DFT results

Al4B4N4As3P (P-6m2), +3% biaxial strain in the (0001) plane by PBE+D3(BJ) → lattice parameter along the a axis 6.644 Å, lattice constant c 6.490 Å, crystal density 3.098 g/cm3, mean nearest-neighbour distance 1.904 Å, minimum first-shell distance around As 1.922 Å, maximum first-shell bond length around arsenic 1.946 Å
BaIP (Cc), +1.6% biaxial strain in the (010) plane by PBE → lattice parameter along the a axis 10.31 Å, b-axis length 4.986 Å, lattice constant c 9.815 Å, crystal density 4.386 g/cm3, mean nearest-neighbour distance 2.883 Å, minimum first-shell distance around I 2.637 Å
ordered In0.5Ga0.5Se (Pmn2_1) by PBEsol → lattice parameter along the a axis 3.967 Å, b-axis length 4.514 Å, lattice constant c 10.60 Å, crystal density 5.994 g/cm3, mean nearest-neighbour distance 2.518 Å
Ge2SbAuTe5 (P3m1), +2% biaxial strain in the (0001) plane by rev-vdW-DF2 → lattice parameter along the a axis 4.330 Å, lattice constant c 15.51 Å, crystal density 7.267 g/cm3, mean nearest-neighbour distance 2.960 Å, minimum first-shell distance around Ge 2.968 Å, maximum first-shell bond length around germanium 3.030 Å
NaInCl4 (R-3m), at 1.5 GPa by PBEsol → lattice parameter along the a axis 4.840 Å, lattice constant c 20.12 Å, crystal density 3.412 g/cm3, mean nearest-neighbour distance 2.621 Å, minimum first-shell distance around In 2.400 Å, maximum first-shell bond length around indium 2.400 Å
rhombohedral perovskite lanthanum gallate, -0.75% biaxial strain in the (0001) plane by PBEsol → lattice parameter along the a axis 5.485 Å, lattice constant c 13.34 Å, crystal density 7.354 g/cm3, mean nearest-neighbour distance 2.051 Å, minimum first-shell distance around Ga 1.967 Å, maximum first-shell bond length around gallium 1.967 Å [expt.: unstrained LaGaO3 (high-temperature, LaAlO3 type, R-3c): a = 5.579, c = 13.54 Å (high-temperature phase, hexagonal axes); unstrained LaGaO3 (perovskite, Pnma): density 7.208 g/cm³ (from unit-cell volume)]
C3Pb2Si3Sn2 (R3m) by LDA → lattice parameter along the a axis 3.205 Å, lattice constant c 59.69 Å, crystal density 7.244 g/cm3, mean nearest-neighbour distance 2.251 Å
Sn2S3Se (Ima2), -1% biaxial strain in the (001) plane by PBE → lattice parameter along the a axis 7.530 Å, b-axis length 10.53 Å, lattice constant c 7.517 Å, crystal density 4.596 g/cm3, mean nearest-neighbour distance 2.615 Å, minimum first-shell distance around Sn 2.595 Å